Ti2NbTaCo4Si4 (space group Pmm2) was studied in LDA, where its electronic density of states near the Fermi level (within about 0.4 eV) equals 0.883 states/eV per atom.
Os5Ru4As6 (space group R3) was studied in N12, where its electronic density of states near the Fermi level (within about 0.4 eV) equals 0.735 states/eV per atom.
Substitutional cadmium on the indium site (site 1 of 2) in In3 Sc12 Sn1 (space group P4/mmm, tetragonal) (1 out of 6) was studied in mTASK, where its electronic density of states near the Fermi level (within about 0.4 eV) equals 1.330 states/eV per atom.
Substitutional barium on the lanthanum site in B1 Ir2 La1 Zn2 (space group P4/mmm, tetragonal) (1 out of 4) was studied in PBEsol, where its electronic density of states near the Fermi level (within about 0.4 eV) equals 0.313 states/eV per atom.
Within PBEsol, substitutional bromine on the tellurium site in Hf5 Te4 (space group I4/m, tetragonal) (1 out of 12) is found to have an electronic density of states near the Fermi level (within about 0.4 eV) of 0.526 states/eV per atom.
Within BEEF-vdW, a neutral Ta-on-Nb antisite (site 2 of 2) in VTaNbC3 (space group P3m1) (48-atom cell) (remark: doubtful: the cell may not be fully relaxed) is found to have an electronic density of states near the Fermi level (within about 0.4 eV) of 0.433 states/eV per atom.
Within r2SCAN, O1 Zr4 (space group Pm-3m, cubic) is found to have an electronic density of states near the Fermi level (within about 0.4 eV) of 0.757 states/eV per atom.
Substitutional tin on the gallium site (10-fold site) in Ga4 Ir2 Sc1 (space group R-3m, rhombohedral) (1 out of 16) was studied in PBEsol, where its electronic density of states near the Fermi level (within about 0.4 eV) equals 0.440 states/eV per atom.
Within PBEsol, Ru2In3Pb (space group Fmmm) is found to have an electronic density of states near the Fermi level (within about 0.4 eV) of 0.579 states/eV per atom, a G_H of 54.67 GPa, a Young's modulus (Voigt–Reuss–Hill average) of 140.4 GPa, a maximum phonon frequency at Γ (simulation cell) of 235.7 cm^-1, a Poisson's ratio (Voigt–Reuss–Hill average) of 0.284 and a polycrystalline longitudinal elastic wave velocity v_l of 4.297 km s⁻¹.
Within LDA, Mo1 V12 W1 (space group P-1, triclinic) is found to have an electronic density of states near the Fermi level (within about 0.4 eV) of 1.439 states/eV per atom.
Substitutional cadmium on the magnesium site in Au2 Mg1 Y1 (space group Fm-3m, cubic) (1 out of 8) was studied in HSE12s, where its electronic density of states near the Fermi level (within about 0.4 eV) equals 0.470 states/eV per atom.
Eu1 Si2 Zn2 (space group Fmmm, orthorhombic) was studied in HSE06, where its electronic density of states near the Fermi level (within about 0.4 eV) equals 0.190 states/eV per atom, its spin polarization ratio near the Fermi energy equals 21.83 % and its largest single-site spin moment (m_max) equals 6.939 μB.
Within LDA, Gd substituting for Zr in AlB2-type ZrB2 (space group P6/mmm) (1 in 8) is found to have an electronic density of states near the Fermi level (within about 0.4 eV) of 0.112 states/eV per atom, a spin polarization ratio near the Fermi energy of -1.38 %, a total spin magnetic moment of the cell of 6.971 μB and a largest single-site spin moment (m_max) of 6.891 μB.
TiCr6P4 (space group P-6m2) was studied in HSE12s, where its electronic density of states near the Fermi level (within about 0.4 eV) equals 0.484 states/eV per atom.
Within rVV10, substitutional selenium on the sulfur site (site 4 of 8) in S8 Sn1 Ta2 W1 (space group P1, triclinic) (1 out of 16) is found to have an electronic density of states near the Fermi level (within about 0.4 eV) of 0.358 states/eV per atom.
Substitutional sulfur on the arsenic site (site 1 of 2) in As3 Sb1 Y4 (space group Cmmm, orthorhombic) (1 out of 12) was studied in HSE12s, where its electronic density of states near the Fermi level (within about 0.4 eV) equals 0.105 states/eV per atom.
Cu substituting for Ge in Hf2Ge (space group I4/mcm) (1 in 8) was studied in r2SCAN, where its electronic density of states near the Fermi level (within about 0.4 eV) equals 0.577 states/eV per atom.
Within SOGGA, substitutional copper on the nickel site in In1 Ni3 (space group P6_3/mmc, hexagonal) (1 out of 18) is found to have an electronic density of states near the Fermi level (within about 0.4 eV) of 1.186 states/eV per atom, a spin polarization ratio near the Fermi energy of -10.98 % and a largest single-site spin moment (m_max) of 0.118 μB.
Li substituting for Ti in AlB2-type TiB2 (space group P6/mmm) (1 in 8) was studied in r2SCAN+SOC, where its electronic density of states near the Fermi level (within about 0.4 eV) equals 0.173 states/eV per atom.
A neutral aluminum vacancy defect in Al4 Pd1 Si1 (space group I4_1/amd, tetragonal) (48-atom supercell) was studied in r2SCAN, where its electronic density of states near the Fermi level (within about 0.4 eV) equals 0.254 states/eV per atom.
Within LDA, substitutional indium on the silicon site (site 2 of 2) in Ge1 Ni2 Pt4 Si2 (space group Pm, monoclinic) (1 out of 8) is found to have an electronic density of states near the Fermi level (within about 0.4 eV) of 0.330 states/eV per atom.
A neutral yttrium vacancy defect (site 2 of 3) in Au4 Rh1 Y5 (space group P4/mmm, tetragonal) (40-atom supercell) was studied in MS0, where its electronic density of states near the Fermi level (within about 0.4 eV) equals 0.602 states/eV per atom.
A neutral titanium vacancy defect in Cu2 O1 Ti3 (space group P4_132, cubic) (24-atom supercell) was studied in r2SCAN, where its electronic density of states near the Fermi level (within about 0.4 eV) equals 0.868 states/eV per atom.
Substitutional gold on the ruthenium site in Al3 Ru2 (space group I4/mmm, tetragonal) (1 out of 18) was studied in HSE06, where its electronic density of states near the Fermi level (within about 0.4 eV) equals 0.180 states/eV per atom.
MgZr2Pt (space group P4mm) was studied in HSE06, where its electronic density of states near the Fermi level (within about 0.4 eV) equals 0.420 states/eV per atom.
Within r2SCAN+SOC, Zr substituting for Ti (site 1 of 2) in Ti4MoC5 (space group R-3m) (25% Zr) is found to have an electronic density of states near the Fermi level (within about 0.4 eV) of 0.254 states/eV per atom.
Within PBEsol, B2 TiCo (space group Pm-3m) is found to have an electronic density of states near the Fermi level (within about 0.4 eV) of 1.162 states/eV per atom, a spin polarization ratio near the Fermi energy of 10.09 % and a largest single-site spin moment (m_max) of 0.769 μB.
A neutral Ir vacancy in LaIrIn4 (space group Pmma) (24-atom cell) was studied in PBEsol (remark: doubtful: the average over energy may be far from the value at the Fermi level itself, and can even change the other way), where its electronic density of states near the Fermi level (within about 0.4 eV) equals 0.439 states/eV per atom.
Within r2SCAN, Ba4 Br2 Pd1 Pt1 (space group P2/m, monoclinic) is found to have an electronic density of states near the Fermi level (within about 0.4 eV) of 0.527 states/eV per atom.
Within vdW-DF-cx, substitutional tantalum on the gold site (next to 10 Au and 2 Sn) in Au5 Sn1 (space group R32, rhombohedral) (1 out of 20) is found to have an electronic density of states near the Fermi level (within about 0.4 eV) of 0.354 states/eV per atom.
Within r2SCAN+D3(BJ)+SOC, Ir1 Sn2 (space group Fm-3m, cubic) is found to have an electronic density of states near the Fermi level (within about 0.4 eV) of 0.384 states/eV per atom.
Substitutional indium on the tin site (next to 2 Ge, 1 Si and 1 Sn) in Ge4 Si5 Sn3 (space group Cm, monoclinic) (1 out of 6) was studied in PBEsol (remark: doubtful: it relaxed to a cell whose proportions differ from the given one's by over 8%), where its electronic density of states near the Fermi level (within about 0.4 eV) equals 0.115 states/eV per atom.